Computed values

SrSi2 in R-3m | r²SCAN | density of states within about 0.4 eV of the Fermi level 0.157 states/eV per atom
MgPtO2 in R-3m, neutral Pt-on-Mg antisite, 28-atom cell | GGA-PBE | density of states within about 0.4 eV of the Fermi level 0.629 states/eV per atom
Ta4NbMo3C6 in Pm | GGA-PBE | density of states within about 0.4 eV of the Fermi level 0.385 states/eV per atom
TiWMoHfO8 in No. 6 | SCAN | density of states within about 0.4 eV of the Fermi level 0.316 states/eV per atom | spin polarisation near the Fermi level 54.02 % | largest spin moment on one atom 1.900 μB
Ni4CoSi5 in No. 65 | BLYP | density of states within about 0.4 eV of the Fermi level 0.360 states/eV per atom
TiNbCN in P-1, neutral N vacancy (next to 2 Nb and 4 Ti), 32-atom cell | GGA-PBEsol | density of states within about 0.4 eV of the Fermi level 0.364 states/eV per atom
MoW2S9 in No. 65 | GGA-PBEsol | density of states within about 0.4 eV of the Fermi level 0.572 states/eV per atom
Si2CGe in P63mc, B substituting for C, 1 in 8 | GGA-PBEsol | density of states within about 0.4 eV of the Fermi level 0.151 states/eV per atom
Sn2Ag2Li2SbAs3 in No. 42 | r²SCAN | density of states within about 0.4 eV of the Fermi level 0.154 states/eV per atom
Ta2Si in Fm-3m, neutral Si vacancy, 24-atom cell | r²SCAN | density of states within about 0.4 eV of the Fermi level 0.598 states/eV per atom
CoTe2 (cobalt ditelluride) in No. 58, neutral Te vacancy, 24-atom cell | RPBE | density of states within about 0.4 eV of the Fermi level 0.660 states/eV per atom
simple cubic Ge in Pm-3m, neutral N interstitial, 32-atom cell | GGA-PBE | density of states within about 0.4 eV of the Fermi level 0.492 states/eV per atom
IrGa3 in P42/mnm, Mn substituting for Ir, 12.5% Mn | GGA-PBEsol | density of states within about 0.4 eV of the Fermi level 0.295 states/eV per atom
1T-tantalum disulfide | WC | density of states within about 0.4 eV of the Fermi level 0.460 states/eV per atom
CrMoW2N4 in No. 164, neutral W vacancy, 32-atom cell | GGA-PBEsol (remark: doubtful) | density of states within about 0.4 eV of the Fermi level 0.446 states/eV per atom | spin polarisation near the Fermi level 4.01 % | largest spin moment on one atom 1.655 μB
Ti2HfCN2 in Cm, neutral N vacancy (next to 3 Hf and 3 Ti), under -1.5% of biaxial strain in the (11-20) plane, 24-atom cell | GGA-PBEsol | density of states within about 0.4 eV of the Fermi level 0.332 states/eV per atom
Ti3CN2 in No. 164 | r²SCAN | density of states within about 0.4 eV of the Fermi level 0.345 states/eV per atom
SnHfS2Se2, Sb incorporated on the Sn sublattice in a sheet, 16.7% Sb | PW91 (remark: doubtful) | density of states within about 0.4 eV of the Fermi level 0.143 states/eV per atom
TiHfN2 in No. 187 | r²SCAN | density of states within about 0.4 eV of the Fermi level 0.275 states/eV per atom
GaMo2C MAX phase | PW91 | density of states within about 0.4 eV of the Fermi level 0.594 states/eV per atom
Co2Hf3Si3 in No. 63, Ti incorporated on the Hf sublattice (15-fold site), 16.7% Ti | r²SCAN | density of states within about 0.4 eV of the Fermi level 0.687 states/eV per atom
Ni3CoSi8 in No. 65 | r²SCAN | density of states within about 0.4 eV of the Fermi level 0.188 states/eV per atom
NbHfS4 in No. 164, N incorporated on the S sublattice (next to 3 Hf), 6.25% N | r2SCAN+D3(BJ) | density of states within about 0.4 eV of the Fermi level 0.375 states/eV per atom
Al6ThLu in No. 187, neutral Al vacancy (12-fold site), 24-atom cell | LDA | density of states within about 0.4 eV of the Fermi level 0.394 states/eV per atom